First-principles data

freestanding (110)-oriented cubic Fm-3m HfO$_2$ thin film with a thickness of 3 cation layers, bare slab, symmetry preserved
functional: r²SCAN on r²SCAN+rVV10 geometries
remark: not checked against measurements; keeps its phase only while its symmetry is held
E$_{surf}$ (mean of both faces): 1.96 J m-2
relative energy with the bulk monoclinic (P21/c) phase set to zero: 1699.5 meV per cation
absolute difference in E$_{vac}$ between the top and bottom surfaces: 0.00 eV